DFT results

1. amorphous HfO<sub>2</sub> (6.7 F nm⁻²), ligand transfer F* + HCOOH → HCOO* + HF, which hands HCOO to a top Hf atom (originally bonded to 5 F and 1 O), in-plane supercell area: 1.19 nm2: transition-state theory on r2SCAN+rVV10 (remark: this method missed its lab check on barriers; a lower path may exist; one patch of a glass that a learned potential made; the barrier may be largely the molecule's release from another site; the products lie above the transition state; the surface is metastable, as it has a lower form) log10 of the rate of crossing the barrier in s⁻¹ (from the gas at 1 Torr, per free site, 350 °C) 3.5, log10 of the rate constant of crossing the barrier in s⁻¹ (from the adsorbed state, 150 °C) 0.2, log10 of the rate constant of crossing the barrier in s⁻¹ (from the adsorbed state, 250 °C) 2.6, log10 of the rate constant of crossing the barrier in s⁻¹ (from the adsorbed state, 350 °C) 4.2
2. SiHF<sub>2</sub>-SiH<sub>3</sub> + HO<sub>2</sub>⁻ reaction in water (Si–Si bond oxidation, silicon cluster model), 1 M etchant, +3 explicit H2O, multi-step oxidation: ωB97M-V/SMD//B3LYP-D4 (remark: this method missed its lab check; no saddle was found, so a constrained structure stands in for it) electronic energy of the first transition state relative to the separated reactants (Si-O forms) -31.3 kJ/mol
3. the gas-phase dissociation ZnMe(iBu)⁺ → Zn(iBu)⁺ + CH3: ωB97M-V//ωB97X-D3(BJ) (remark: not checked against measurements) dissociation energy at 0 K 1.53 eV
4. gaseous Mo(CO)3(NH3)⁺, doublet, cation of: amminetricarbonylmolybdenum: ωB97X-D3(BJ) shortest Mo-C distance (center to ligand) 1.953 Å, longest Mo-C distance (center to ligand) 2.064 Å, Mo-N distance 2.271 Å, smallest C-Mo-C angle 80 degrees, largest C-Mo-C angle 88 degrees, smallest C-Mo-N angle 98 degrees
5. Si(CH<sub>3</sub>)<sub>2</sub>(OC(CH<sub>3</sub>)(CHC(CH<sub>3</sub>)(O))) adsorbed on the Co(0001) surface: rev-vdW-DF2 Si-C bond length within the adsorbate 1.89 Å
6. clean NiAl(110), surface Al atom (bonded to 6 Ni and 3 Al, and to Cl of the adsorbate; 0.2 Å above the adsorbate-free surface's top heavy atom) beside reacted GaCl3 (split into Cl2Ga (on Al and Ni) and Cl (on Al and Ni)), adsorbed at an areal density of 1.08/nm²: PBEsol ΔSCF on r2SCAN+rVV10 geometries (remark: its lab check passed, but had no case like this; other products may be lower) core-level Al 2p3/2 binding-energy shift (relative to the substrate's own line) 0.50 eV
7. otherwise H-covered Si(001) with a (2×1) reconstruction, reaction SiH3Cl(g) → SiH3* + Cl* (dissociative adsorption) at neighbouring atoms of two dimers in one row (bare Ge and bare Ge), 2.36 nm² simulation cell: HSE06-D3(BJ)//r2SCAN+rVV10 (remark: not checked against measurements) adsorption energy before reaction (negative if bound) -0.53 eV, reaction energy (from the separated reactants to the product) -2.11 eV
8. the reaction CH3OH* + I* → CH3O* + HI* on Mo(321): harmonic transition-state theory on rev-vdW-DF2 (remark: this method missed its lab check on barriers) log10 of the forward rate constant in s⁻¹ (200 °C, per site at unit coverages) 4.5, log10 of the forward rate constant in s⁻¹ (300 °C, per site at unit coverages) 5.9, log10 of the forward rate constant in s⁻¹ (400 °C, per site at unit coverages) 6.8, log10 of the backward rate constant in s⁻¹ (300 °C, per site at unit coverages) 11.1
9. rutile polymorph of SnO<sub>2</sub>, stress-free, space group P42/mnm, the ideal rutile cell's axes a ≤ b, single domain at 0 K and fixed strain: r2SCAN+rVV10 with PBEsol's Born charges and ε∞ (remark: this method missed its lab check) static permittivity along a 12.3, static permittivity along b 12.3, static permittivity along c 10.0
10. a-Si<sub>3</sub>N<sub>4</sub> with 4.3 NH<sub>2</sub>/nm² and 4.3 NH/nm², reaction N-H* + Hf(NEtMe)4 → N-Hf(NEtMe)3* + HNEtMe (Hf(NEtMe)4 = tetrakis(ethylmethylamido)hafnium) at a full inhibitor layer of acetic acid (bound by AcOH + NH2* → C2H3O2* + NH3; 4.3 per nm²), less one molecule per cell,, 1.16 nm² surface unit cell, gas-phase pressure of 10 Pa: transition-state theory on rev-vdW-DF2//r2SCAN+rVV10 (remark: not checked against measurements; its edge-sharing tetrahedra may be unusually reactive; one patch of a glass that a learned potential made; the slab has a lower form; with estimated vibrations) log10 of the reaction probability per collision (250 °C) -12.9
11. monoclinic ZrO2 (P21/c), Hg on Zr's site, net spin 0 μB at charge 0 and 1 μB at charge -1, in a metastable form at charge -1: HISS (remark: one charge is never the lowest (negative U); the host also self-traps holes; such values missed their lab check) vertical emission energy if radiative (hole capture at charge -1) 3.14 eV, vertical photoionization energy (hole release from charge 0) 6.11 eV
12. bilayer of WSSe (S-W-Se from the bottom) on MoSSe (Se-Mo-S from the bottom) in AbA CaC stacking, stacking listed bottom to top, anions in uppercase, layers strained to a common in-plane lattice constant: rev-vdW-DF2 with spin-orbit coupling (remark: not checked against measurements) valence band maximum relative to the vacuum above (at Γ) -4.735 eV, share of the valence band maximum on layer 1 from the bottom 48 %, share of the valence band maximum on layer 2 from the bottom 52 %, conduction band minimum relative to the vacuum above (at 0.55 of the way from Γ to K) -3.807 eV, share of the conduction band minimum on layer 1 from the bottom 62 %, share of the conduction band minimum on layer 2 from the bottom 38 %
13. Si(111) with one Cl bonded to every outermost Si atom, etch step H(g) → H (on the site's own Si), with the surface's Si-Si (the named bond) parted (the first reaction of H• near the Si-Si back bond of (*Si)2SiCl2; once the site has reacted with 1 Cl2), in-plane supercell area: 1.15 nm2: HSE06-D3(BJ)//r2SCAN+rVV10 with a ωB97M-V cluster correction (remark: r2SCAN+rVV10 missed its lab check on barriers; an adsorbed atom starts beneath the surface; another bond may react more easily; includes the strain of a crowded layer; semilocal DFT tends to lower or remove radicals' barriers; the path was followed in a higher electronic state) activation barrier (from the adsorbed state) 0.23 eV, transition-state energy (relative to the separated reactants) 0.25 eV, overall barrier (largest rise from any state to a later one) 0.25 eV
14. rearranged form of bare C54-TiSi2(001), after adsorbing 11.5 Cl per nm², in-plane supercell area: 1.57 nm2: r2SCAN+rVV10 (remark: a rebuilt layer, which a real surface needn't reach) mean Bader charge before the modification (surface Ti bonded to 1 Cl of the added atoms) 1.26 e, mean Bader charge after the modification (surface Ti bonded to 1 Cl of the added atoms) 1.36 e, mean length of the intact back bonds to Si before the modification (surface Ti bonded to 1 Cl of the added atoms) 2.653 Å, mean length of the intact back bonds to Si after the modification (surface Ti bonded to 1 Cl of the added atoms) 2.687 Å
15. δ-Ni<sub>2</sub>Si(100) slab in which one Ni atom 0.7 Å below the Ni-terminated surface is replaced by C, c > a > b cell setting, C does not stay on the site when relaxed: rev-vdW-DF2 height of C above the clean surface's top atoms -0.55 Å, displacement of C from the lattice site 0.83 Å, distance from C to the nearest Si 1.89 Å, distance from C to the nearest Ni 1.95 Å, Bader charge of C -1.62 e, largest displacement of a host atom 1.00 Å
16. ZnCl<sub>2</sub>* dissociation to ZnCl* + Cl* at the (111) surface of iridium: rev-vdW-DF2 Zn-Cl distance in the transition state (breaking bond) 3.54 Å, magnitude of the transition state's imaginary frequency (rigid slab) 29 cm-1, net Bader charge on the adsorbate in the transition state -0.15 e, zero-point correction to the forward barrier -0.01 eV